Simulation summary

formula, symmetry, system, functional, remark, result
monoclinic Pt2Ni3Cu5 intermetallic, C2/m, +3% [100] uniaxial strain, EAM (force field), -, E_strained − E_unstrained 5.545 meV atom⁻¹; applied uniaxial stress (σ > 0 for tension) 4.964 GPa
orthorhombic Sr4In2PN, Amm2, +2% [100] uniaxial strain, PET-OMAD-S (machine-learned potential), -, E_strained − E_unstrained 1.975 meV atom⁻¹; applied uniaxial stress (σ > 0 for tension) 1.084 GPa
hexagonal Li2SrHfGe2 (lithium strontium hafnium germanide), P-62m, -2.4% [11-20] uniaxial strain, PET-MAD-S 1.6+D3(BJ) (machine-learned potential), -, E_strained − E_unstrained 3.184 meV atom⁻¹; applied uniaxial stress (σ > 0 for tension) -2.172 GPa
PdPtCo2O4, C2/m, +2% biaxial strain in the (010) plane, LDA, doubtful, E_strained − E_unstrained 12.66 meV atom⁻¹
monoclinic Ti2NbTa2C5 (titanium niobium tantalum carbide), C2/m, (100)-plane biaxial strain: +2.25%, SevenNet-0 (machine-learned potential), -, E_strained − E_unstrained 14.90 meV atom⁻¹; average in-plane stress (tensile positive) 9.685 GPa
thortveitite-type Mg2As2O7, C2/m, +2% uniaxial strain along [100], r²SCAN, -, E_strained − E_unstrained 1.609 meV atom⁻¹; applied uniaxial stress (σ > 0 for tension) 2.411 GPa
monoclinic HfZr5N6 (hafnium zirconium nitride), C2/m, +1% [001] uniaxial strain, PET-MAD-S 1.6 (machine-learned potential), -, E_strained − E_unstrained 1.086 meV atom⁻¹; applied uniaxial stress (σ > 0 for tension) 2.845 GPa
trigonal MgCd2Zn3Se6 (magnesium cadmium zinc selenide), P31m, -1.2% [1-100] uniaxial strain, PBE+U, doubtful: it includes the strain energy of another functional's geometry, E_strained − E_unstrained 3.266 meV atom⁻¹
double perovskite MgPb2TeO6, Fm-3m, (001)-plane biaxial strain: +0.75%, GGA-PBEsol, -, E_strained − E_unstrained 1.038 meV atom⁻¹; average in-plane stress (tensile positive) 1.715 GPa
rhombohedral CuHFCl, R3m, (0001)-plane biaxial strain: +2%, PET-MAD-S 1.6+D3(BJ) (machine-learned potential), -, E_strained − E_unstrained 3.893 meV atom⁻¹; average in-plane stress (tensile positive) 1.821 GPa
rhombohedral GeBi2Te4, R-3m, (0001)-plane biaxial strain: -1%, LDA, -, E_strained − E_unstrained 1.558 meV atom⁻¹; average in-plane stress (tensile positive) -0.785 GPa
orthorhombic Ti4CN3, Cmmm, "+1.6% (010) biaxial strain, out-of-plane dimension fixed", GFN1-xTB (tight binding), -, E_strained − E_unstrained 9.277 meV atom⁻¹; average in-plane stress (tensile positive) 8.129 GPa